Computed values

compound; case; functional; remark; C_Q(¹⁷O) [MHz]
amorphous InGaZnO4 of low density (5.24 g/cm³); O atom (bonded to 1 In and 2 Ga at 1.82 to 2.14 Å), defect-free, quenched sample 1; LAK on r²SCAN geometries; "such values missed their lab check; a learned potential made the glass"; 4.79